First-principles data

When Sc₂AlB₂ (010) in Cmmm is calculated with r2SCAN (remark: on the Sc side of (010), C next to Sc, H to B and Sc), the barrier to splitting gaseous CH4 in r2SCAN is 0.64 eV, the energy of CH4's fragments side by side in r2SCAN is -0.49 eV and the transition-state energy for splitting CH4 in r2SCAN is 0.64 eV.
We ran r2SCAN on Nd₅Se₂S₂ (0001) in R-3m (remark: on (0001), next to Nd) and found that its barrier to splitting adsorbed NH3 in r2SCAN is 0.72 eV, its energy of NH3's fragments side by side in r2SCAN is -2.46 eV and its transition-state energy for splitting NH3 in r2SCAN is -0.231 eV.
We ran r2SCAN on tripotassium orthovanadate (101) in I-42m and found that its adsorption energy of whole H2 in r2SCAN is -0.20 eV.
When BaMn₂₃F₄₈ in P1 is calculated with r2SCAN+U, the largest atomic moment is 4.28 μB, the magnetisation is 0.06 T and the lead of parallel spins over the best other order is -17 meV per magnetic atom.
We ran PBEsol on L21 Mn₂VAl and found that its bulk modulus is 208 GPa.
When GeNbTe₆ (10-1) in Pm is calculated with r2SCAN+D4, the surface energy is 0.24 J/m².
When N on O's site in BaGa(BO3)F2 in P63/m is calculated with r2SCAN, against HSE06's band edges, the defect's classical barrier to capture is 1.06 eV and the peak energy of the acceptor's emission is 2.52 eV.
We ran r2SCAN on NiRu₅Al₆ (100) in Immm (non-spin-polarized) and found that its surface energy is 2.42 J/m².